a collision-limit estimate on ωB97M(2)//PBE0-D3(BJ) run on gas-phase reaction MnCp(C2Me2)(CO)2 → MnCp(C2Me2)(CO) + CO, C2Me2: 2-butyne (remark: not checked against measurements; far from the other functionals; a ground state's spin is unsure) finished: log10 of an upper bound on the high-pressure rate constant in s⁻¹ (200 °C) = -6.6, log10 of an upper bound on the high-pressure rate constant in s⁻¹ (300 °C) = -2.1, log10 of an upper bound on the high-pressure rate constant in s⁻¹ (400 °C) = 1.1
HSE06 on r2SCAN geometries run on amorphous In-Zn oxide (In:Zn = 5:1), O atom (bonded to 3 In at 2.09 to 2.13 Å), defect-free, quenched sample 1 (remark: such values missed their lab check; a learned potential made the glass) finished: quadrupole coupling C_Q of ¹⁷O = 5.48 MHz
optB88-vdW//rev-vdW-DF2 run on CH3N(CH2)CHCHNCH3(ads) on CoSi(100) with Co/Si termination (remark: the same calculation in rev-vdW-DF2 missed its lab check) finished: formation energy (against CH4(g), NH3(g) and H2(g)) = 4.33 eV
r2SCAN+rVV10//rev-vdW-DF2 run on CH3N(CH3)CH2CHN(CH3)CH3(ads) on CoAl(110) with Al/Co termination (remark: the same calculation in rev-vdW-DF2 missed its lab check; the slab's lower magnetic state isn't used) finished: formation energy (against CH4(g), NH3(g) and H2(g)) = 5.14 eV
scalar-relativistic Hartree-Fock run on an isolated pair of neutral Se and Cs atoms, lowest electronic state found, head-on collision, by centre-of-mass energy (remark: not checked against measurements) finished: distance of closest approach (at 1000 eV) = 0.685 Å, distance of closest approach (at 3000 eV) = 0.4801 Å
ωB97M-V/SMD//B3LYP-D4 run on acidic Si–O hydrolysis (cluster: Si(OSiH3)(CH3)2-OSiH3, model for: low-k SiCOH, etchant: aq. H3O⁺), plus 3 explicit H2O, etchant conc. 1 M, proceeding associatively (remark: this method missed its lab check; probably too high, as the hydronium must stay beside the bond) finished: Gibbs energy barrier at 25 °C (largest rise from the reactants or any minimum reached first) = 87.3 kJ/mol, log10 of the Eyring rate per bond in s⁻¹ (25 °C, 1 mol/L of etchant) = -2.5, log10 of the second-order Eyring rate constant per bond in L mol⁻¹ s⁻¹ (25 °C, dilute limit) = -2.5
optB88-vdW//r2SCAN+rVV10 run on W (110), bare, reaction HfCp(NMe2)3 → C11H22HfN3* + H* (by C-H scission; HfCp(NMe2)3 = (cyclopentadienyl)tris(dimethylamido)hafnium) at a full inhibitor layer of isopropanol (bound by iPrOH → C3H7O* + ½ H2; 4.0 per nm²), less one molecule per cell,, slab cell with a surface area of 1.48 nm² (remark: not checked against measurements; a structure isn't fully relaxed) finished: reaction energy (from the separated reactants to the adsorbed products) = -0.26 eV
LC-ωPBE-D3(BJ)/SMD//B3LYP-D4 run on wet-chemical Si-Si bond oxidation by aqueous peracetic acid in a Si(OH)3-SiH3 cluster representing silicon, 3 additional explicit water molecules, 1 M etchant, stepwise oxidation (remark: this method missed its lab check) finished: Gibbs energy of the reactant complex relative to the separated reactants (25 °C) = 15.6 kJ/mol, Gibbs energy of the first transition state relative to the separated reactants (Si-O forms, 25 °C) = 86.6 kJ/mol, Gibbs energy of the intermediate relative to the separated reactants (adduct, 25 °C) = 68.6 kJ/mol, Gibbs energy of the second transition state relative to the separated reactants (Si-O forms, Si-Si breaks and O-O breaks, 25 °C) = 92.2 kJ/mol, Gibbs energy of the product complex relative to the separated reactants (25 °C) = -529.5 kJ/mol
ωB97M-V//ωB97X-D3(BJ) run on gaseous GeCl(NH2)2, name: diamidochlorogermanium (remark: not checked against measurements) finished: vertical ionization energy = 8.35 eV, adiabatic ionization energy = 6.82 eV, vertical electron affinity = 1.49 eV, adiabatic electron affinity = 2.49 eV, anion vertical detachment energy = 3.50 eV
ωB97M-V/C-PCM//B3LYP-D4 run on Si–N bond rupture in the Si(OSiH3)2(OH)-NHSiH3 cluster model of silicon oxynitride on reaction with H2O in aqueous medium, in neat water with 3 additional explicit waters, associative route (remark: this method missed its lab check; the change with temperature is unreliable; ωB97M-V's Si-N barriers are far below those from measured etch rates) finished: log10 of the Eyring rate per bond in s⁻¹ (80 °C, in pure water) = -2.4, log10 of the Eyring rate per bond in s⁻¹ (160 °C, in pure water) = -1.5
r2SCAN+rVV10 run on a shorted capacitor of tetragonal (P4mm) BaTiO3 (001) between RuO2-ended SrRuO3(001) electrodes, 17 cation planes thick, ending in BaO, cubic perovskite SrRuO3 strained to fit the film, abrupt single-domain model, with La in place of all the outermost cations at its top interface, polarized away from the top interface, reached by spontaneous reversal from the opposite polarity, at the interface that the polarization points toward (remark: not checked against measurements) finished: areal density of contacts from the film's Ba to the electrode's Ru = 25.4 per nm², shortest length of contacts from the film's Ba to the electrode's Ru = 3.41 Å, mean length of contacts from the film's Ba to the electrode's Ru = 3.41 Å, areal density of contacts from the film's Ba to the electrode's Sr = 6.4 per nm², shortest length of contacts from the film's Ba to the electrode's Sr = 3.90 Å, mean length of contacts from the film's Ba to the electrode's Sr = 3.90 Å
r2SCAN on r2SCAN+rVV10 geometries run on free-standing (101)-cut membrane of rutile-structured TiO2 (P42/mnm) comprising 6 cationic layers, 2×1 slab, coverage of 5 HF per 50 Å² on each face (remark: not checked against measurements) finished: surface energy (mean of both faces, relative to the crystal and free HF at 0 K) = -1.19 J/m², energy change from the bare film (per HF taken up, negative if favorable) = -1.515 eV